Calculated properties

SCAN run on Pb3Ge5 [Amm2], +1.5% biaxial strain in the (010) plane finished: average DOS within approximately ±0.2 eV of the Fermi level = 0.209 states/eV per atom
LDA+SOC run on B2 RhAl [Pm-3m] finished: average DOS within approximately ±0.2 eV of the Fermi level = 0.293 states/eV per atom, mean Fermi velocity ⟨vF⟩ = 4.909 10⁵ m/s
HSE12s run on intermetallic Zr2Cu3 [P4/nmm] finished: average DOS within approximately ±0.2 eV of the Fermi level = 0.441 states/eV per atom
r2SCAN run on intermetallic Mg3Zr2 [R-3m], (0001) in-plane biaxial strain of +3%, no out-of-plane cell relaxation finished: average DOS within approximately ±0.2 eV of the Fermi level = 0.578 states/eV per atom, E_strain = 17.40 meV per atom, half-trace of the in-plane stress tensor (compression negative) = 3.867 GPa
PBEsol run on intermetallic SrHg2Mg2 [I4/mmm] finished: average DOS within approximately ±0.2 eV of the Fermi level = 0.539 states/eV per atom, elastic modulus C11 = 35.80 GPa, elastic modulus C12 = 46.15 GPa, elastic modulus C13 = 38.75 GPa, elastic modulus C33 = 65.01 GPa, elastic modulus C44 = 20.77 GPa
rev-vdW-DF2 run on 2H-TaSe2 [P63/mmc], strained +1.12% in shear between [1-100] and [0001] finished: average DOS within approximately ±0.2 eV of the Fermi level = 0.832 states/eV per atom, E_strain = 0.066 meV per atom, shear stress τ = 0.086 GPa
optB88-vdW run on Hf2Pb [Cmcm], on the lattice of Ti2Pb finished: average DOS within approximately ±0.2 eV of the Fermi level = 0.697 states/eV per atom
LDA run on ZrTi2S3Se3 [P3m1] finished: average DOS within approximately ±0.2 eV of the Fermi level = 0.254 states/eV per atom
r2SCAN run on LaNiSb (lanthanum nickel antimonide) [P63/mmc] finished: average DOS within approximately ±0.2 eV of the Fermi level = 0.425 states/eV per atom, direction-averaged Drude plasma frequency = 2.211 eV, ωp (basal plane) = 2.538 eV, c-axis Drude plasma frequency = 1.333 eV, ρ × λ (directional average) = 40.67 10⁻¹⁶ Ω m², ρλ figure of merit for basal-plane transport = 32.41 10⁻¹⁶ Ω m²
LDA run on intermetallic YPd2Al [P63/mmc], external pressure of 6 GPa finished: average DOS within approximately ±0.2 eV of the Fermi level = 0.547 states/eV per atom
PBEsol run on LaPdSn2Si [I4mm] finished: average DOS within approximately ±0.2 eV of the Fermi level = 0.279 states/eV per atom
WC run on Sc2HfTe4 (scandium hafnium telluride) [Cmmm] finished: average DOS within approximately ±0.2 eV of the Fermi level = 0.612 states/eV per atom
rev-vdW-DF2 run on ZnSn3 [I4/mmm] (remark: doubtful) finished: average DOS within approximately ±0.2 eV of the Fermi level = 0.488 states/eV per atom, mean Fermi velocity ⟨vF⟩ = 11.38 10⁵ m/s
optB86b-vdW run on Ga3AsSb2 [P3m1], at 4 GPa finished: average DOS within approximately ±0.2 eV of the Fermi level = 0.031 states/eV per atom
HSE12 run on CaLi2As2 (calcium lithium arsenide) [P-3m1] finished: average DOS within approximately ±0.2 eV of the Fermi level = 0.431 states/eV per atom
vdW-DF-cx run on intermetallic BaAg2AuZn [I4mm] finished: average DOS within approximately ±0.2 eV of the Fermi level = 0.389 states/eV per atom
HISS run on Ge3C [P63mc] finished: average DOS within approximately ±0.2 eV of the Fermi level = 0.048 states/eV per atom
LDA run on InGa2N2As [P3m1], external pressure of 15 GPa finished: average DOS within approximately ±0.2 eV of the Fermi level = 0.092 states/eV per atom
PBEsol run on intermetallic HfSn2 [I4/mcm] finished: average DOS within approximately ±0.2 eV of the Fermi level = 0.578 states/eV per atom
HSE06 run on TiWB (titanium tungsten boride) [Cmcm] finished: average DOS within approximately ±0.2 eV of the Fermi level = 0.377 states/eV per atom
HSE03 run on Ba2MgAl7 [P-4m2] (remark: doubtful) finished: average DOS within approximately ±0.2 eV of the Fermi level = 0.246 states/eV per atom
HSE06 run on intermetallic ZrVW4 [F-43m], at the lattice parameters of ZrNbW4 finished: average DOS within approximately ±0.2 eV of the Fermi level = 0.434 states/eV per atom
optPBE-vdW run on Ta2Zr2GeSi [P4mm] finished: average DOS within approximately ±0.2 eV of the Fermi level = 0.685 states/eV per atom
PBEsol run on NbSe2 (niobium selenide) [P42/mnm], external pressure of 2.5 GPa finished: average DOS within approximately ±0.2 eV of the Fermi level = 0.610 states/eV per atom